Computed values

Pm-3m LaMg(100) on Cmcm ZrSi(010) | r2SCAN+rVV10 | work of separation: 2.18 J/m² | shortest distance across: 2.77 Å | contact potential: -2.03 eV
cubic Ti$_{3}$AlC(100)/monoclinic Ga$_{2}$O$_{3}$(100) interface | r2SCAN+rVV10 (remark: this method failed a lab check: work of separation) | work of separation: 2.31 J/m²
CuZn(110)/BeAl$_{2}$O$_{4}$(100) stack | r2SCAN+rVV10 (remark: this method failed a lab check: a work of adhesion's change between two substrates) | work of separation: 1.59 J/m² | work of adhesion (at most twice the metal's surface energy): 1.59 J/m² | contact angle: 91 degrees
trigonal Hf$_{2}$N$_{2}$S(01$\bar{1}$1)/monoclinic ZrS$_{3}$(001) interface | r2SCAN+rVV10 | work of separation: 0.42 J/m² | shortest distance across: 3.05 Å | interface dipole: 0.56 eV
orthorhombic Cu$_{2}$GeTe$_{3}$(121)/trigonal GaPO$_{4}$(10$\bar{1}$0) Schottky contact | r2SCAN+rVV10 with HSE06 band edges (remark: this method failed a lab check: a barrier's change between two metals on one substrate) | electron barrier: 1.68 eV | hole barrier: 5.03 eV
hexagonal InGaO$_{3}$(11$\bar{2}$0)/tetragonal InGaAs$_{2}$(100) [zincblende (110)] heterojunction | r2SCAN+rVV10 with HSE06 band edges | valence offset (film less substrate): -2.62 eV | conduction offset (film less substrate): 0.12 eV
trigonal Ta$_{2}$N(11$\bar{2}$$\bar{1}$)/cubic LiAlSi(110) interface | r2SCAN+rVV10 (remark: this method failed a lab check: work of separation) | work of separation: 2.40 J/m²
trigonal SiTe$_{2}$(01$\bar{1}$1)/tetragonal BaO$_{2}$(001) interface | r2SCAN+rVV10 | shortest distance across: 3.48 Å | interface dipole: 0.17 eV